DFT results

Ru substituting for Ta in LaTaO4 (space group Cmc21) (1 in 4) was studied in HSE06@PBE (remark: doubtful), where its calculated widest DOS gap near the Fermi level EF equals 2.394 eV.

The (110) surface plane of ScHfCo2 (space group Fm-3m) (8.9 Å film) was studied in BLYP, where its net magnetic moment μ equals 0.02 Bohr magnetons per atom.

Within MACE-MPA-0 (machine-learned potential), the (001) surface plane of CoPdGe2 (space group P21) (9.7 Å film) is found to have a surface formation energy of 0.85 J m⁻².

The (11-20) surface plane of MgZnSe2 (space group P3m1) (4.1 Å film) was studied in GGA-PBEsol, where its electron affinity equals 3.34 eV.

Within GGA-PBEsol, the (010) surface plane of HfTiSi2 (space group P21/m) (7.4 Å film) is found to have a density of states N(E) averaged over approximately EF ± 0.2 eV of 0.603 states/eV per atom.

Within GGA-PBE, the point defect Pb_Ga (next to 1 In and 3 Se) in In2Ga2SSe3 (space group P3m1) (under +1% of biaxial strain in the (0001) plane (on the ordered crystal's own axes), 1 in 8) (remark: doubtful: the moment doesn't fit the electron count, so bands are partly filled on this k-mesh) is found to have a total spin magnetic moment of the cell of 0.541 Bohr magnetons and a largest local spin magnetic moment μ_spin of 0.053 Bohr magnetons.

The (100) surface plane of Ga4AlP5 (space group I-4m2) (3.9 Å film) was studied in r²SCAN, where its electron affinity equals 3.71 eV.

Within r²SCAN, Si substituting for Al (site 4 of 6) in GaAl6N7 (space group R3m) (4.17% Si) is found to have a calculated widest DOS gap near the Fermi level EF of 3.048 eV and a calculated E_gap (HOMO-LUMO) of 0.000 eV.

A 2D sheet of InGaSe2 (space group Cm) (1 layer) was studied in r2SCAN+rVV10, where its cleaving energy equals 0.33 J m⁻².

Within PET-OMat-S+D3(BJ) (machine-learned potential), the point defect Vac_Te (q = 0) in CdHg3Te4 (space group P-43m) (32-atom cell, from the pure elements) is found to have a formation energy of 1.84 eV.

A neutral Te vacancy (site 3 of 4) in MoWTe4 (space group P-1) (24-atom cell, from the pure elements) was studied in rev-vdW-DF2 (remark: doubtful: it includes the strain energy of another functional's geometry), where its formation energy equals 3.20 eV.

Within HSE06@PBE, a 2D sheet of BiSbS3 (space group Cm) (2 layers) is found to have a calculated minimum direct band gap of 1.452 eV.

Pb2SeS (space group P4/mmm) was studied in GGA-PBEsol, where its GH equals 30.16 GPa, its VRH Young's modulus equals 76.17 GPa, its E_mix (ref. PbSe and PbS, both Fm-3m) equals 13.05 meV per atom, its Poisson's ratio (Hill) equals 0.263, its longitudinal wave speed cL in a polycrystal equals 3.491 km s⁻¹ and its vt (polycrystal) equals 1.980 km s⁻¹.

Within HSE, the point defect Sc_V (site 2 of 2) in TiV3O8 (space group P2/m) (16.7% Sc) is found to have a total spin magnetic moment of the cell of 4 Bohr magnetons and a largest local spin magnetic moment μ_spin of 1.061 Bohr magnetons.

The (100) surface of SnCd2Te3 (space group I4/mmm) (8.8 Å film) was studied in PET-OMat-S (machine-learned potential), where its surface formation energy equals 0.15 J m⁻².

Within GGA-PBEsol, WRuO4 (space group Cmmm) is found to have a density of states N(E) averaged over approximately EF ± 0.2 eV of 0.455 states/eV per atom, a GH of 115.8 GPa and a VRH Young's modulus of 305.5 GPa.